niobium diarsenide (C2/m), Cr$_{\mathrm{Nb}}$ defect, dopant: Cr, 10% by TM -> total spin moment per cell 1 μ_B, maximum spin magnetic moment on a single atom 1.690 μ_B
CaBiO2I (Cmcm), S substituting for O, 1 in 12 by LDA (remark: doubtful: it includes the strain energy of another functional's geometry) -> energy of substitution 3.26 eV
TiTaWMo (F$\bar{4}$3m), Mn$_{\mathrm{Mo}}$ defect, 1 in every 8 substituted by r2SCAN -> average DOS within approximately ±0.4 eV of the Fermi level 1.126 states/eV per atom
ordered Ta$_{1.5}$Nb$_{1.5}$WC$_{2}$ (P3m1), neutral V$_{\mathrm{C}}$ defect (next to 6 Ta), supercell size: 48 atoms, reference: pure elements by PBEsol -> formation energy E$_{f}$ 3.12 eV
Fr2KCdF6 (I4/m), S substituting for F (site 1 of 2), 1 in 18 by r2SCAN+D3(BJ)-ATM (remark: doubtful: the average over energy may be far from the value at the Fermi level itself, and can even change the other way) -> average DOS within approximately ±0.4 eV of the Fermi level 0.582 states/eV per atom
Ti$_{5}$Al$_{2}$C$_{3}$ (R$\bar{3}$m), Sn$_{\mathrm{Ti}}$ defect (site 3 of 3), 1 in every 20 substituted by LDA -> average DOS within approximately ±0.4 eV of the Fermi level 0.366 states/eV per atom
SrRhGa (P4/nmm), (101) surface, 7.5 Å film by PET-OMAD-S (machine-learned potential) -> specific surface energy 0.84 J/m2
Cu3AsSe4 (I-42m) by SOGGA -> average DOS within approximately ±0.4 eV of the Fermi level 0.386 states/eV per atom
CuPN2 (I-42d), Mo substituting for P, 10% Mo by r2SCAN -> total spin moment per cell 1 μ_B
CePdSb2 (P4/nmm), neutral Sb vacancy (4-fold site), 32-atom cell, from the pure elements by r2SCAN+SOC (remark: doubtful: it includes the strain energy of another functional's geometry) -> formation energy E$_{f}$ 2.20 eV
Co$_{3}$Rh$_{2}$NiAl$_{6}$ (Immm) by PBEsol -> calculated density 6.939 g/cc, average distance from each atom to its closest neighbor 2.479 angstrom, cell parameter a 4.091 angstrom, b-axis lattice constant 5.747 angstrom, cell length c 12.28 angstrom, average nearest-neighbor distance around Rh (CN = 8) 2.516 angstrom
Ti6CuAl2 (P-62m) by PET-MAD-S 1.6 (machine-learned potential) -> volume per atom 16.4 Å^3/atom
BaPd3Ge (Imma), As substituting for Ge, 1 in 6 by HSE06 -> energy of substitution -0.46 eV
SrPd$_{2}$GaSn (P4/nmm) by vdW-DF3-opt1 (remark: doubtful: it includes the strain energy of another functional's geometry) -> formation energy from the elements -0.73 eV/atom
Hf5MnSb2 (I4/mcm), (101) surface, 12.2 Å film by r2SCAN -> average DOS within approximately ±0.2 eV of the Fermi level 0.735 states/eV per atom, spin polarization P close to the Fermi level 12.99 %, maximum spin magnetic moment on a single atom 2.303 μ_B
Ta$_{3}$Nb$_{2}$Fe (Cmmm), (010) facet, slab thickness = 13.5 Å by r2SCAN+rVV10 (remark: doubtful) -> net magnetic moment μ 0.15 Bohr magnetons per atom